First-principles data

| Formula | Symmetry | Theory | Conduction-band effective mass [m₀] |
|---|---|---|---|
| Ba2 O7 P2 | C2/m | GGA-PBEsol | 0.50 |
| F2 H1 Tl1 | R3̄m | DFT-LDA | 0.58 |
| Al1 As1 P1 Sc1 | R3m | HSE | 1.17 |
| BaLa2Se4 | Fd-3m | GGA-PBEsol | 0.60 |